the reaction Ni(tmeda)Cl2* + Al(CH3)3* → Ni(tmeda)Cl* + Al(CH3)3Cl* on Al-terminated Ni2Al3(10-11) (tmeda: tetramethylethylenediamine) was studied in harmonic transition-state theory on RPBE//rev-vdW-DF2 (remark: only an estimate, as no saddle converged), where its log10 of the forward rate constant in s⁻¹ at 200 °C, per site at unit coverages equals 8.1, its log10 of the forward rate constant in s⁻¹ at 300 °C, per site at unit coverages equals 9.1, its log10 of the forward rate constant in s⁻¹ at 400 °C, per site at unit coverages equals 9.8 and its log10 of the reverse reaction rate per site in s⁻¹ at unit coverages and 300 °C equals 3.5.
Within harmonic transition-state theory on r2SCAN+rVV10//rev-vdW-DF2, the reaction N2H4* → NH2NH* + H* on Ru(0001) precovered with 5.9 C2H5 per nm² (1.02 nm² cell) (remark: the same calculation in rev-vdW-DF2 missed its lab check on clean surfaces' barriers) is found to have a decadic logarithm of the forward rate coefficient in s⁻¹ at 200 °C of 8.7, a decadic logarithm of the forward rate coefficient in s⁻¹ at 300 °C of 9.5, a decadic logarithm of the forward rate coefficient in s⁻¹ at 400 °C of 10.1 and a log10 of the reverse reaction rate per site in s⁻¹ at unit coverages and 300 °C of 0.4.
the reaction Ti(N(CH3)2)4* → Ti(CH3NCH2)(N(CH3)2)3* + H* on Si/Ti-terminated C54-TiSi2(131) (axes a < b < c) was studied in harmonic transition-state theory on optB88-vdW//rev-vdW-DF2 (remark: the same calculation in rev-vdW-DF2 missed its lab check on barriers), where its decadic logarithm of the forward rate coefficient in s⁻¹ at 200 °C equals 4.2, its decadic logarithm of the forward rate coefficient in s⁻¹ at 300 °C equals 5.8, its decadic logarithm of the forward rate coefficient in s⁻¹ at 400 °C equals 6.9, its log10 of the reverse reaction rate per site in s⁻¹ at unit coverages and 300 °C equals 1.8 and its log10 of the reactive sticking coefficient at 300 °C equals 0.0.
Within harmonic transition-state theory on RPBE//rev-vdW-DF2, the dissociation of adsorbed SiH₃Cl into adsorbed SiH₂Cl and H on Cl-covered, Si-terminated tetragonal MoSi₂(112) (8.1 Cl nm⁻²) (1.24 nm² surface supercell) (remark: the surface itself rearranges; the layer has a lower arrangement that the search missed; the layer rearranges into a higher form than its reference, and a lower one may exist; may include a further rebuilding of the surface; the reactant is unbound in this method, so this means little) is found to have a decadic logarithm of the forward rate coefficient in s⁻¹ at 200 °C of -12.1, a decadic logarithm of the forward rate coefficient in s⁻¹ at 300 °C of -7.8 and a decadic logarithm of the forward rate coefficient in s⁻¹ at 400 °C of -4.8.